{"compound": "the aqueous cleavage of the Si-N bond of Si(NHSiH3)2(OH)-NHSiH3 (a cluster model of silicon nitride) by F⁻ with NH4⁺", "system": "3 further explicit waters, etchant at 1 mol/L, its parts already together, associative path", "method": "r2SCAN-D4/SMD//B3LYP-D4", "remark": "this method missed its lab check", "ΔG‡(TS1) vs. separated reactants (Si–F formation, 25 °C) [kJ/mol]": 42.6, "free energy of intermediate 1 (adduct) at 25 °C with respect to the separated reactants [kJ/mol]": 26.6, "free energy of the hydrogen-transfer transition state TS2 with respect to the isolated reactants at 25 °C [kJ/mol]": 34.9, "Gibbs energy ΔG of the 2nd intermediate (addition complex) relative to the infinitely separated reactants at 25 °C [kJ/mol]": 19.6, "Gibbs free energy change from the isolated reactants to transition state 3 (silicon–nitrogen bond scission) at 25 °C [kJ/mol]": 20.1}
{"compound": "unsupported (101) nanosheet comprising 6 cationic layers of t-Hf₀.₅Zr₀.₅O₂ (P42/nmc)", "system": "hkl referred to a 3.6×3.6×5.2 Å cell, Hf/Zr alternating planes, clean surfaces, 2 In substituting Hf and 1 O vacancy per 45 Å², dopants in the topmost cation layer", "method": "one-shot HSE06 on r2SCAN+rVV10 orbitals and geometries", "remark": "not checked against measurements; includes the doped film's leaving its phase; the k-mesh can miss a band edge", "ionisation potential of the dopant-side surface [eV]": 7.82, "E_vac − E_VBM at the far surface [eV]": 5.98, "electron affinity (EA) at the face closest to the dopants [eV]": 3.85, "E_vac − E_CBM at the far surface [eV]": 2.01, "computed E_g (counting any surface states) [eV]": 3.97}